{"formula": "PbHg3Te4", "sg": "I-42m", "xc": "HSE06", "computed Eg (direct) [eV]": 1.449, "reciprocal of the direction-averaged inverse hole effective mass [mₑ]": 0.691}
{"formula": "MgHgZnTe3", "sg": "Imm2", "case": "+5.4% shear strain between [010] and [001]", "xc": "HSE06", "computed Eg (direct) [eV]": 1.390, "reciprocal of the direction-averaged inverse hole effective mass [mₑ]": 0.265, "strain energy per atom [meV atom⁻¹]": 6.663, "shear stress [GPa]": 1.210}
{"formula": "Cd4SeSTe2", "sg": "Aem2", "xc": "HSE06", "computed Eg (direct) [eV]": 1.449, "reciprocal of the direction-averaged inverse hole effective mass [mₑ]": 0.309}
{"formula": "Sr2BiNbO6", "sg": "C2/m", "xc": "mBJ", "computed Eg (direct) [eV]": 2.675}
{"formula": "SiSe2", "sg": "I4/mcm", "xc": "rev-vdW-DF2", "computed Eg (direct) [eV]": 1.365}
{"formula": "C3H6N10O3", "sg": "P1", "case": "at 8 GPa", "xc": "rVV10", "computed Eg (direct) [eV]": 1.364}
{"formula": "Sr2Cu2HfSe5", "sg": "C2/m", "xc": "HSE06", "computed Eg (direct) [eV]": 1.060}
{"formula": "C34H26", "sg": "P-1", "case": "at 1.5 GPa", "xc": "HSE06+D3(BJ)", "computed Eg (direct) [eV]": 2.522}
{"formula": "Cs2K2HfSe4", "sg": "C222", "xc": "PBEsol", "computed Eg (direct) [eV]": 2.384}
{"formula": "ordered SnSe0.5Te0.5", "sg": "Pmn21", "case": "+2.4% uniaxial strain along [100]", "xc": "HSE06", "computed Eg (direct) [eV]": 1.070}
{"formula": "alpha-Y2Si2O7", "case": "+0.5% uniaxial strain along [001]", "xc": "r2SCAN", "computed Eg (direct) [eV]": 5.603}
{"formula": "Na9PTe3", "sg": "Pm-3m", "xc": "WC", "computed Eg (direct) [eV]": 0.781}
{"formula": "LiSeAsS", "sg": "Cm", "xc": "HSE06", "computed Eg (direct) [eV]": 0.963, "median optical transition energy E_med [eV]": 1.707}
{"formula": "C4H4Cl2HgN2O", "sg": "P21/c", "case": "at 4.5 GPa", "xc": "DSH+SOC", "computed Eg (direct) [eV]": 5.465}
{"formula": "La2Zr2O7", "sg": "Fd-3m", "case": "-1% biaxial strain in the (001) plane", "xc": "HSE06", "computed Eg (direct) [eV]": 5.617, "strain energy per atom [meV atom⁻¹]": 2.817, "average of the two in-plane principal stresses (tension taken as positive) [GPa]": -3.204}
{"formula": "In2TiF6", "sg": "C2/m", "xc": "OFR2", "computed Eg (direct) [eV]": 1.643}
{"formula": "ThZrTiO6", "sg": "Cm", "case": "+1.6% uniaxial strain along [100], other dimensions held", "xc": "HSE06", "computed Eg (direct) [eV]": 5.099, "strain energy per atom [meV atom⁻¹]": 2.923, "applied uniaxial stress (σ > 0 for tension) [GPa]": 4.122}
{"formula": "ordered Ge0.75Si0.25", "sg": "Imm2", "xc": "PBEsol", "remark": "doubtful: the gap is so narrow that the bands may be crossed or inverted", "computed Eg (direct) [eV]": 0.069}
{"formula": "KAg2PCl6", "sg": "R3", "case": "+3% biaxial strain in the (0001) plane, other dimensions held", "xc": "WC", "computed Eg (direct) [eV]": 2.683}
{"formula": "AgAl3In2Se8", "sg": "P-4", "xc": "HSE12", "computed Eg (direct) [eV]": 2.302, "median optical transition energy E_med [eV]": 6.722}
{"formula": "NaHSe", "sg": "P4/nmm", "xc": "BEEF-vdW", "remark": "doubtful: it relaxed to a cell whose proportions differ from the given one's by over 8%", "computed Eg (direct) [eV]": 2.463}
{"formula": "C4H6Cl10Ge4", "sg": "P-1", "case": "+1% uniaxial strain along [010], other dimensions held", "xc": "HSE06+D3", "computed Eg (direct) [eV]": 5.405, "strain energy per atom [meV atom⁻¹]": -0.036, "applied uniaxial stress (σ > 0 for tension) [GPa]": 0.099}
{"formula": "Pb3Ge3S2Se4", "sg": "P-3m1", "xc": "HSE06", "computed Eg (direct) [eV]": 0.456, "reciprocal of the direction-averaged inverse hole effective mass [mₑ]": 0.097}
{"formula": "beta-Mg2V2O7", "case": "+3% biaxial strain in the (001) plane, other dimensions held", "xc": "HSE06", "computed Eg (direct) [eV]": 4.633, "reciprocal of the direction-averaged inverse hole effective mass [mₑ]": 3.193, "strain energy per atom [meV atom⁻¹]": 12.91, "average of the two in-plane principal stresses (tension taken as positive) [GPa]": 5.053}